{"formula": "Na₂Ag₂SiS₄", "sg": "Fddd, orthorhombic", "xc": "r2SCAN+rVV10", "cell volume per atom [Å^3/atom]": 21.6}